{"formula": "chemisorbed N atom on acac-modified Rh(111) (ligand density 1.9 nm⁻²)", "case": "1.57 nm² cell, acac: acetylacetonate", "xc": "rev-vdW-DF2", "remark": "this method missed its lab check on clean surfaces; the clean surface's cell may differ in width", "ΔE_ads relative to the clean surface (positive = weaker adsorption) [eV]": -0.01}
{"formula": "amorphous In-Ga-Zn oxide (In:Ga:Zn = 1:3:6)", "case": "O atom (bonded to 2 Ga and 1 Zn; 3.32 Å from the defect) at an O vacancy (charge +2; the missing O was bonded to 2 Ga and 2 Zn; nearest metals Zn at 2.1 Å, Ga at 2.5 Å, Zn at 2.5 Å, Ga at 3.3 Å and Ga at 3.3 Å)", "xc": "DFT-r2SCAN", "remark": "not checked against measurements; a learned potential made the glass; includes a lasting rearrangement of the glass; without the cell's charged background, about 0.2 eV higher per unit of positive charge; with the core hole its sign may differ", "initial-state chemical shift of the O 1s binding energy from its mean in the defect-free film [eV]": 0.36, "defect-induced initial-state shift in the O 1s binding energy of the same atom [eV]": -0.24}
{"formula": "a-In-Ga-O (cation ratio In:Ga = 1:5)", "case": "Ga atom (bonded to 4 O; 2.46 Å from the defect) at an O vacancy holding two H (charge +2; as one H on metal and a hydroxyl; the missing O was bonded to 1 In and 2 Ga; nearest metals Ga at 1.8 Å, Ga at 1.9 Å, In at 2.5 Å, Ga at 3.2 Å and Ga at 3.6 Å)", "xc": "DFT-r2SCAN", "remark": "such values missed their lab check; a learned potential made the glass; the sign means little, as η is near 1", "nuclear quadrupole coupling constant C_Q of ⁷¹Ga [MHz]": -15.8, "electric field gradient asymmetry parameter": 0.93}
{"formula": "Si–O bond-breaking reaction in the etching of SiO2 by aqueous HF2⁻ with NH4⁺, modeled by the Si(OSiH3)3-OSiH3 cluster", "case": "associative mechanism, not the lowest pathway located, 3 additional explicit waters, preformed etchant complex at 1 mol/L", "xc": "r2SCAN-D4/SMD//B3LYP-D4", "remark": "this method missed its lab check", "Gibbs energy of activation at 25 °C taken as the largest increase from the reactants or any preceding minimum [kJ/mol]": 54.7}